formula  symmetry  system  functional  remark  result
NiAu7  No. 225  Au-site Ag (AgAu) (next to 10 Au and 2 Ni), 1 out of 28  hybrid DFT (HSE06)  doubtful  average DOS within approximately ±0.4 eV of the Fermi level 0.281 states/eV per atom
Ba2SrMg3O6  C2  -  DFT (r2SCAN)  -  average volume per atom 16.4 Å³ per atom
BaMgPt2Al  No. 119  -  PET-OMAD-S (machine-learned potential)  -  ΔHf -0.78 eV atom⁻¹
In7As2Sb5  C2/m  Ge substituting for As, 1 in 6  hybrid DFT (HSE06)  -  average DOS within approximately ±0.4 eV of the Fermi level 0.454 states/eV per atom
Rb2NaHgF6  No. 87  -  hybrid DFT (HSE06)  -  average DOS within approximately ±0.4 eV of the Fermi level 0.280 states/eV per atom
ZrGe5N8  I-4  neutral Ge vacancy (site 2 of 2), 28-atom cell  vdW-DF-cx  doubtful: the cell, or its vacuum, may be too small for this result  net spin magnetic moment per cell 2 μ_B; largest on-site spin moment 0.471 μ_B
YRh2Zn2 (100) surface  No. 127  slab thickness = 10.8 Å  DFT (r2SCAN)  -  WF 4.42 eV
B2 NiMn  -  Mn-site Fe (FeMn), 1 out of 16  SOGGA  -  average DOS within approximately ±0.4 eV of the Fermi level 0.813 states/eV per atom; spin polarisation near the Fermi level -51.18 %; net spin magnetic moment per cell 69.41 μ_B; largest on-site spin moment 3.526 μ_B
MnCoGa (110) surface  No. 107  slab thickness = 10.4 Å  PET-OMat-S (machine-learned potential)  -  surface energy γ 1.33 J m-2
NiTl2OsO6  No. 225  Ni-site Cr (CrNi), 1 out of 4  PBEsol+DMFT  not the ground state  largest long-lived d-shell local moment in the paramagnetic state 2.768 μ_B; largest instantaneous d-electron local moment 2.962 μ_B
In6Al2P5As3  P1  neutral P vacancy (site 3 of 5), 32-atom cell, from the pure elements  DFT-LDA  doubtful: it includes the strain energy of another functional's geometry  ΔEf 2.58 eV
vanadium digermanide (VGe2)  No. 139  (100) surface, slab thickness = 6.5 Å  DFT (PBEsol)  -  surface energy γ 1.98 J m-2